First-principles data

Boltzmann equation in PET-MAD, on a structure that the potential relaxed and DFT didn't run on ZnAl2Te4 (I-4), temperature: 300, grain: 20 finished: direction-averaged κ_L for 20 nm grains at 300 K from the phonon BTE with an MLIP = 1.64 W/(m·K)
r2SCAN run on Na2Mg2(SO4)3 (C2/c) finished: G = 40 GPa, Young's modulus = 101 GPa
HSE06 run on Cd3(AsO4)2 (P2_1/c, monoclinic) finished: calculated direct band gap = 3.43 eV
AMSET without the carriers' screening of phonons (r2SCAN's bands fitted to HSE06's, with spin-orbit coupling) run on NaAs (P212121) finished: μ_p at 600 K from AMSET = 6 cm²/(V s), maximum p-type power factor at 600 K from AMSET = 3.4 μW/(cm K²), S (AMSET, p = 10¹⁹ cm⁻³, T = 600 K) = 399 μV K⁻¹, maximum p-type thermoelectric figure of merit at 600 K (assumed κ_L) = 0.19, μ_h (AMSET, 600 K, second-best axis) = 6 cm²/(V s), intrinsic hole–polar-phonon scattering rate at 600 K = 285.9 per ps